We ran transition-state theory on optB88-vdW//r2SCAN+rVV10 on the reaction [C5H7O2]* + CoCp(CO)2 → [C5H7O2]Co(C5H5)(CO)* + CO (CoCp(CO)2 = dicarbonyl(cyclopentadienyl)cobalt) at a full inhibitor layer of acetylacetone (enol) (bound by Hacac → C5H7O2* + ½ H2; 2.7 per nm²), less one molecule per cell, on bare cobalt(0001) (1.47 nm² cell, gas at 10 Pa) (remark: not checked against measurements; from a constrained structure, not a true saddle; the product can fall back, so it assumes a further step that takes 1 s; with estimated vibrations) and found that its log₁₀ of the net reaction rate per surface site (s⁻¹) at 150 °C, side reactions ignored is -9.8, its log₁₀ of the net reaction rate per surface site (s⁻¹) at 250 °C, side reactions ignored is -4.8 and its log₁₀ of the net reaction rate per surface site (s⁻¹) at 350 °C, side reactions ignored is -1.4.
When the reaction MoCp2H2 → MoH(C5H5)2* + H* (MoCp2H2 = bis(cyclopentadienyl)dihydridomolybdenum) at a full inhibitor layer of bis(dimethylamino)dimethylsilane (bound by SiMe2(NMe2)2 → SiC4H12N* + C2H6N*; 1.3 per nm²) on bare W(110) (1.48 nm² cell, gas at 10 Pa) is calculated with transition-state theory on rev-vdW-DF2//r2SCAN+rVV10 (remark: not checked against measurements; assumes that the H is carried off; from a constrained structure, not a true saddle; the inhibitors move aside, over an unknown barrier; the top may be a constrained point on the way into the layer; with estimated vibrations), the log₁₀ of the net reaction rate per surface site (s⁻¹) at 150 °C, side reactions ignored is -18.5, the log₁₀ of the net reaction rate per surface site (s⁻¹) at 250 °C, side reactions ignored is -15.0 and the log₁₀ of the net reaction rate per surface site (s⁻¹) at 350 °C, side reactions ignored is -12.7.
We ran transition-state theory on rev-vdW-DF2//r2SCAN+rVV10 on the reaction Mo(NtBu)2(NMe2)* + H2 → MoH(NtBu)(NHtBu)(NMe2)* on amorphous HfO₂ (6.7 OH per nm²) with Mo(NtBu)2(NMe2)2 chemisorbed at a surface O-H site as O-Mo(NtBu)2(NMe2)* after loss of one dimethylamine molecule (2.39 nm² cell, gas at 10 Pa) (remark: not checked against measurements; one patch of a glass that a learned potential made; other bonds change too; the product can fall back, so it assumes a further step that takes 1 s; the reference surface relaxed to a lower form; with estimated vibrations) and found that its log₁₀ of the net reaction rate per surface site (s⁻¹) at 150 °C, side reactions ignored is -13.2, its log₁₀ of the net reaction rate per surface site (s⁻¹) at 250 °C, side reactions ignored is -12.8, its log₁₀ of the net reaction rate per surface site (s⁻¹) at 350 °C, side reactions ignored is -12.6 and its log₁₀ of the net reaction rate per surface site (s⁻¹) at 450 °C, side reactions ignored is -12.5.
We ran transition-state theory on r2SCAN+rVV10 on the reaction Hf(NMe2)4 → Hf(NMe2)3* + NMe2* (Hf(NMe2)4 = tetrakis(dimethylamido)hafnium) at a full inhibitor layer of butanethiol (bound by BuSH → C4H9S* + H*; 4.4 per nm²), less one molecule per cell, on bare NiSi(010), in the setting Pnma, whose b is the shortest axis (1.13 nm² cell, gas at 10 Pa) (remark: not checked against measurements; crowded by its periodic images; from a constrained structure, not a true saddle; the final products' energy is unknown; the reference layer relaxed to a lower form; the slab has a lower form; with estimated vibrations) and found that its log₁₀ of the net reaction rate per surface site (s⁻¹) at 150 °C, side reactions ignored is -44.6, its log₁₀ of the net reaction rate per surface site (s⁻¹) at 250 °C, side reactions ignored is -37.4 and its log₁₀ of the net reaction rate per surface site (s⁻¹) at 350 °C, side reactions ignored is -32.5.
When the reaction Mo(CO)6 → Mo(CO)5* + CO on α-cristobalite SiO2(101) with 4.9 OCH3 per nm² (1.63 nm² cell, gas at 10 Pa) is calculated with transition-state theory on rev-vdW-DF2//r2SCAN+rVV10 (remark: this method missed its lab check on sticking probabilities; a lower, reacted state exists), the log₁₀ of the net reaction rate per surface site (s⁻¹) at 150 °C, side reactions ignored is -13.6, the log₁₀ of the net reaction rate per surface site (s⁻¹) at 250 °C, side reactions ignored is -11.1, the log₁₀ of the net reaction rate per surface site (s⁻¹) at 350 °C, side reactions ignored is -9.3 and the log₁₀ of the net reaction rate per surface site (s⁻¹) at 450 °C, side reactions ignored is -8.0.
We ran transition-state theory on r2SCAN+rVV10 on the reaction [C2H5S]* + Ru(tmm)(CO)3 → [C2H5S]Ru(tmm)(CO)2* + CO (Ru(tmm)(CO)3 = tricarbonyl(trimethylenemethane)ruthenium) at a full inhibitor layer of diethyl sulfide (bound by Et2S → C2H5S* + C2H5*; 2.2 per nm²) on bare TiN(100) (1.78 nm² cell, gas at 10 Pa) (remark: not checked against measurements; a higher saddle may lie on the way; an unconfirmed saddle; other bonds change too; the separated products may be too high; with estimated vibrations) and found that its log₁₀ of the net reaction rate per surface site (s⁻¹) at 150 °C, side reactions ignored is -12.7, its log₁₀ of the net reaction rate per surface site (s⁻¹) at 250 °C, side reactions ignored is -10.7 and its log₁₀ of the net reaction rate per surface site (s⁻¹) at 350 °C, side reactions ignored is -9.4.
We ran transition-state theory on rev-vdW-DF2//r2SCAN+rVV10 on the reaction RuCpEt(CO)2 → Ru(C5H5)(CO)2* + Et* (RuCpEt(CO)2 = dicarbonyl(cyclopentadienyl)(ethyl)ruthenium) on wurtzite-type CoO(0001) surface with a bridging OH coverage of 5.7 nm⁻² (model of the native oxide of Co) (1.40 nm² cell, gas at 10 Pa) (remark: this method missed its lab check on sticking probabilities; a lower path may exist; the product can fall back, so it assumes a further step that takes 1 s; the saddle may be that of another motion; this method nearly closes the oxide's gap; with estimated vibrations) and found that its log₁₀ of the net reaction rate per surface site (s⁻¹) at 150 °C, side reactions ignored is -17.3, its log₁₀ of the net reaction rate per surface site (s⁻¹) at 250 °C, side reactions ignored is -16.8, its log₁₀ of the net reaction rate per surface site (s⁻¹) at 350 °C, side reactions ignored is -16.5 and its log₁₀ of the net reaction rate per surface site (s⁻¹) at 450 °C, side reactions ignored is -16.3.
When the reaction Hf(NEtMe)4 → C12H31HfN4* + H* (by C-H scission, with the H going to the surface's N; Hf(NEtMe)4 = tetrakis(ethylmethylamido)hafnium) on bare cubic TaN(100), distorted (1.54 nm² cell, gas at 10 Pa) is calculated with transition-state theory on rev-vdW-DF2//r2SCAN+rVV10 (remark: this method missed its lab check on sticking probabilities; a structure isn't fully relaxed; its electronic state is in doubt; the ideal slab's distortion is peculiar to this cell; with estimated vibrations), the log₁₀ of the net reaction rate per surface site (s⁻¹) at 150 °C, side reactions ignored is 1.8, the log₁₀ of the net reaction rate per surface site (s⁻¹) at 250 °C, side reactions ignored is 3.6, the log₁₀ of the net reaction rate per surface site (s⁻¹) at 350 °C, side reactions ignored is 4.0 and the log₁₀ of the net reaction rate per surface site (s⁻¹) at 450 °C, side reactions ignored is 3.9.
We ran transition-state theory on rev-vdW-DF2//r2SCAN+rVV10 on the reaction Ru(EtCp)2 → C14H17Ru* + H* (by C-H scission; Ru(EtCp)2 = bis(ethylcyclopentadienyl)ruthenium) at a full inhibitor layer of p-toluidine (bound by toluidine → C7H8N* + ½ H2; 1.9 per nm²), less one molecule per cell, on bare ruthenium(0001) (1.57 nm² cell, gas at 10 Pa) (remark: not checked against measurements; a higher saddle may lie on the way; assumes that the H is carried off; with estimated vibrations) and found that its log₁₀ of the net reaction rate per surface site (s⁻¹) at 150 °C, side reactions ignored is 0.2, its log₁₀ of the net reaction rate per surface site (s⁻¹) at 250 °C, side reactions ignored is 2.6 and its log₁₀ of the net reaction rate per surface site (s⁻¹) at 350 °C, side reactions ignored is 3.9.
When the reaction MoH2(C5H5)* + H2 → MoH3(C5H5)* + H* (with that H on an atom that held the fragment) on amorphous WO3 with 4.1 OH per nm² (a model of tungsten's native oxide), carrying the product of O-H* + MoCp2H2 → O-MoH2(C5H5)* + CpH (1.46 nm² cell, gas at 10 Pa) is calculated with transition-state theory on r2SCAN+rVV10 (remark: not checked against measurements; a higher saddle may lie on the way; an unconfirmed saddle; its electronic state is in doubt; one patch of a glass that a learned potential made; the product can fall back, so it assumes a further step that takes 1 s), the log₁₀ of the net reaction rate per surface site (s⁻¹) at 150 °C, side reactions ignored is -7.4, the log₁₀ of the net reaction rate per surface site (s⁻¹) at 250 °C, side reactions ignored is -8.0, the log₁₀ of the net reaction rate per surface site (s⁻¹) at 350 °C, side reactions ignored is -8.4 and the log₁₀ of the net reaction rate per surface site (s⁻¹) at 450 °C, side reactions ignored is -8.7.
We ran transition-state theory on r2SCAN+rVV10 on the reaction [C6H5N]H* + MoCl5 → [C6H5N]MoCl4* + HCl at a full inhibitor layer of aniline (bound by aniline + OH* → C6H6N* + H2O; 4.9 per nm²) on hydroxylated wurtzite ZnO(0001), with 5.6 bridging OH per nm² (1.44 nm² cell, gas at 10 Pa) (remark: not checked against measurements; from a constrained structure, not a true saddle; the adsorbed precursor is ionized, so this holds only at about one per cell; the final products' energy is unknown; the polar slab has an unscreened field; with estimated vibrations) and found that its log₁₀ of the net reaction rate per surface site (s⁻¹) at 250 °C, side reactions ignored is -32.0, its log₁₀ of the net reaction rate per surface site (s⁻¹) at 400 °C, side reactions ignored is -25.0 and its log₁₀ of the net reaction rate per surface site (s⁻¹) at 550 °C, side reactions ignored is -20.6.
We ran transition-state theory on r2SCAN+rVV10 on the reaction [C6H5N]H* + ZnEt2 → [C6H5N]ZnEt* + C2H6 (ZnEt2 = diethylzinc) at a full inhibitor layer of aniline (bound by aniline + OH* → C6H6N* + H2O; 4.5 per nm²), less one molecule per cell, on a-Al₂O₃ (7.2 OH/nm²) (1.11 nm² cell, gas at 10 Pa) (remark: not checked against measurements; an unconfirmed saddle; crowded by its periodic images; one patch of a glass that a learned potential made; the separated products may be too high; the slab has a lower form; with estimated vibrations) and found that its log₁₀ of the net reaction rate per surface site (s⁻¹) at 150 °C, side reactions ignored is -11.3, its log₁₀ of the net reaction rate per surface site (s⁻¹) at 250 °C, side reactions ignored is -9.5 and its log₁₀ of the net reaction rate per surface site (s⁻¹) at 350 °C, side reactions ignored is -8.3.
We ran transition-state theory on r2SCAN+rVV10 on the reaction InCp → C5H4In* + H* (by C-H scission; InCp = (cyclopentadienyl)indium) at a full inhibitor layer of aniline (bound by aniline → C6H6N* + ½ H2; 2.6 per nm²) on bare molybdenum(110) (1.54 nm² cell, gas at 10 Pa) (remark: not checked against measurements; an unconfirmed saddle; assumes that the H is carried off; the inhibitors move aside, over an unknown barrier; with estimated vibrations) and found that its log₁₀ of the net reaction rate per surface site (s⁻¹) at 150 °C, side reactions ignored is -18.0, its log₁₀ of the net reaction rate per surface site (s⁻¹) at 250 °C, side reactions ignored is -14.6 and its log₁₀ of the net reaction rate per surface site (s⁻¹) at 350 °C, side reactions ignored is -12.2.
When the reaction Ru(chd)(CO)2* + H2 → Ru(chd)(CO)(H2)* + CO on hydroxylated monoclinic ZrO2(-111), with 4.5 bridging OH per nm², carrying the product of Ru(chd)(CO)3 → Ru(chd)(CO)2* + CO (1.33 nm² cell, gas at 10 Pa) is calculated with transition-state theory on optB88-vdW//r2SCAN+rVV10 (remark: not checked against measurements), the log₁₀ of the net reaction rate per surface site (s⁻¹) at 150 °C, side reactions ignored is -11.3, the log₁₀ of the net reaction rate per surface site (s⁻¹) at 250 °C, side reactions ignored is -8.3, the log₁₀ of the net reaction rate per surface site (s⁻¹) at 350 °C, side reactions ignored is -6.3 and the log₁₀ of the net reaction rate per surface site (s⁻¹) at 450 °C, side reactions ignored is -4.8.
When the reaction Co(C5H5)(CO)* + H2 → CoH(C5H5)(CO)* + H* (with that H on an atom that held the fragment) on amorphous Si3N4 with 4.3 NH2 and 4.3 NH per nm², carrying the product of CoCp(CO)2 → Co(C5H5)(CO)* + CO (1.16 nm² cell, gas at 10 Pa) is calculated with transition-state theory on r2SCAN+rVV10 (remark: not checked against measurements; a spin crossing wasn't calculated; from a constrained structure, not a true saddle; its edge-sharing tetrahedra may be unusually reactive; its electronic state is in doubt; one patch of a glass that a learned potential made; other bonds change too; the path runs on past a lower product; the precursor's own reaction is doubtful; the product can fall back, so it assumes a further step that takes 1 s; the slab has a lower form; with estimated vibrations), the log₁₀ of the net reaction rate per surface site (s⁻¹) at 150 °C, side reactions ignored is -12.2, the log₁₀ of the net reaction rate per surface site (s⁻¹) at 250 °C, side reactions ignored is -11.9, the log₁₀ of the net reaction rate per surface site (s⁻¹) at 350 °C, side reactions ignored is -11.7 and the log₁₀ of the net reaction rate per surface site (s⁻¹) at 450 °C, side reactions ignored is -11.6.
We ran transition-state theory on rev-vdW-DF2//r2SCAN+rVV10 on the reaction HfCp(NMe2)3 → C11H22HfN3* + H* (by C-H scission; HfCp(NMe2)3 = (cyclopentadienyl)tris(dimethylamido)hafnium) at a full inhibitor layer of (dimethylamino)dimethyl(octyl)silane (bound by SiMe2(nOct)(NMe2) → SiC12H28N* + ½ H2; 1.3 per nm²) on bare copper(111) (1.48 nm² cell, gas at 10 Pa) (remark: not checked against measurements; a product has no bond to the surface, and might desorb; assumes that the H is carried off; the inhibitors move aside, over an unknown barrier; with estimated vibrations) and found that its log₁₀ of the net reaction rate per surface site (s⁻¹) at 150 °C, side reactions ignored is -11.3, its log₁₀ of the net reaction rate per surface site (s⁻¹) at 250 °C, side reactions ignored is -9.6 and its log₁₀ of the net reaction rate per surface site (s⁻¹) at 350 °C, side reactions ignored is -8.5.